{"formula": "Pd₈SeS", "sg": "P4̄", "xc": "PBEsol", "density of states within about 0.2 eV of the Fermi level [states/eV per atom]": 0.481}
{"formula": "SnSb3", "sg": "Pmm2", "xc": "PBEsol", "remark": "doubtful: it relaxed to a cell whose proportions differ from the given one's by over 8%", "density of states within about 0.2 eV of the Fermi level [states/eV per atom]": 0.499, "mean Fermi velocity [10⁵ m/s]": 6.858, "energy relative to the R-3m structure [meV/atom]": 10.02}
{"formula": "Al₂B₃N₃P₂", "sg": "I4̄m2", "xc": "vdW-DF-cx", "density of states within about 0.2 eV of the Fermi level [states/eV per atom]": 0.244}
{"formula": "V2Co3Ni", "sg": "C2", "xc": "TM", "density of states within about 0.2 eV of the Fermi level [states/eV per atom]": 1.250, "spin polarisation near the Fermi level [%]": -28.75, "largest spin moment on one atom [μB]": 1.177}
{"formula": "Pt₇In", "sg": "Fm3̄m", "xc": "r2SCAN", "remark": "doubtful", "density of states within about 0.2 eV of the Fermi level [states/eV per atom]": 1.044}
{"formula": "RhCu₄Al₅", "sg": "C2/m", "case": "under biaxial strain of +4.5% in the (010) plane, other dimensions fixed", "xc": "MS0", "density of states within about 0.2 eV of the Fermi level [states/eV per atom]": 0.298}
{"formula": "RhPdO₂ delafossite", "case": "-0.8% strain applied along the [0001] axis", "xc": "r2SCAN", "density of states within about 0.2 eV of the Fermi level [states/eV per atom]": 0.146, "energy relative to the unstrained cell [meV/atom]": 0.772, "uniaxial stress, positive in tension [GPa]": -2.548}
{"formula": "Ga₅N₂Sb₃", "sg": "Cm", "xc": "optPBE-vdW", "density of states within about 0.2 eV of the Fermi level [states/eV per atom]": 0.104}
{"formula": "TaTiSi", "sg": "P4/nmm", "case": "lattice fixed to that of ZrTiSi", "xc": "HSE06", "density of states within about 0.2 eV of the Fermi level [states/eV per atom]": 0.411}
{"formula": "Sr₂CuO₂ClBr", "sg": "I4mm", "xc": "PBEsol", "density of states within about 0.2 eV of the Fermi level [states/eV per atom]": 0.125}
{"formula": "Sr₅Ag", "sg": "P4/mmm", "xc": "vdW-DF-cx", "density of states within about 0.2 eV of the Fermi level [states/eV per atom]": 1.085}
{"formula": "Y₂Au₄In₃", "sg": "P3̄m1", "case": "lattice fixed to that of Y₂Ni₄In₃", "xc": "PBEsol", "density of states within about 0.2 eV of the Fermi level [states/eV per atom]": 0.317}
{"formula": "PtPdSi₂", "sg": "P2₁/m", "case": "(100) biaxial strain, ε = -3%", "xc": "LDA", "density of states within about 0.2 eV of the Fermi level [states/eV per atom]": 0.253}
{"formula": "Sr₂InBi₅", "sg": "Cmmm", "xc": "HSE06", "density of states within about 0.2 eV of the Fermi level [states/eV per atom]": 0.420, "energy relative to the I4/mmm structure [meV/atom]": 5.88}
{"formula": "MnCo2Al", "sg": "Fm-3m", "xc": "PBEsol", "density of states within about 0.2 eV of the Fermi level [states/eV per atom]": 0.519, "mean Fermi velocity [10⁵ m/s]": 1.527, "spin polarisation near the Fermi level [%]": 84.57, "largest spin moment on one atom [μB]": 2.604, "magnetocrystalline anisotropy (positive for an easy axis) [meV/atom]": 0.000, "magnetocrystalline anisotropy per volume (positive for an easy axis) [MJ/m³]": 0.000}
{"formula": "CuAg₅", "sg": "Cmmm", "case": "(001) biaxial strain, ε = -3%", "xc": "r2SCAN", "remark": "doubtful: the k-mesh, or the interpolation on it, may be too coarse", "density of states within about 0.2 eV of the Fermi level [states/eV per atom]": 0.263}
{"formula": "FeRuPt₄Ni₄", "sg": "P4mm", "case": "(110) biaxial strain, ε = +1.5%", "xc": "r2SCAN", "density of states within about 0.2 eV of the Fermi level [states/eV per atom]": 0.990, "spin polarisation near the Fermi level [%]": -42.04, "largest spin moment on one atom [μB]": 3.134}
{"formula": "HfWTi₃C₅", "sg": "R3m", "case": "pressurized to 4 GPa", "xc": "r2SCAN", "density of states within about 0.2 eV of the Fermi level [states/eV per atom]": 0.215}
{"formula": "Pt₃Ni₂", "sg": "P1̄", "case": "spin-unpolarized", "xc": "vdW-DF2", "density of states within about 0.2 eV of the Fermi level [states/eV per atom]": 2.124}
{"formula": "tetragonal YSi₂", "case": "under biaxial strain of +1% in the (110) plane, other dimensions fixed", "xc": "PBEsol", "density of states within about 0.2 eV of the Fermi level [states/eV per atom]": 0.406, "energy relative to the unstrained cell [meV/atom]": 2.509, "mean in-plane stress, positive in tension [GPa]": 2.114}
{"formula": "A15 Ta₃Sb", "xc": "r2SCAN", "remark": "doubtful: the average over energy may be far from the value at the Fermi level itself, and can even change the other way", "density of states within about 0.2 eV of the Fermi level [states/eV per atom]": 0.331}
{"formula": "L21 CrCo₂Ge", "case": "(110) biaxial strain, ε = -4.5%", "xc": "PBEsol", "density of states within about 0.2 eV of the Fermi level [states/eV per atom]": 0.617, "mean Fermi velocity [10⁵ m/s]": 1.858, "spin polarisation near the Fermi level [%]": 79.04, "largest spin moment on one atom [μB]": 2.040, "magnetocrystalline anisotropy (positive for an easy axis) [meV/atom]": 0.008, "magnetocrystalline anisotropy per volume (positive for an easy axis) [MJ/m³]": 0.118}
{"formula": "Mn8Ge", "sg": "I4/mmm", "case": "-0.8% biaxial strain in the (001) plane", "xc": "MS-PBEl", "density of states within about 0.2 eV of the Fermi level [states/eV per atom]": 1.045}
{"formula": "TiNbN₂", "sg": "P4/mmm", "case": "(001) biaxial strain, ε = +0.8%", "xc": "LDA", "density of states within about 0.2 eV of the Fermi level [states/eV per atom]": 0.478, "mean Fermi velocity [10⁵ m/s]": 7.718, "mean in-plane stress, positive in tension [GPa]": 5.945}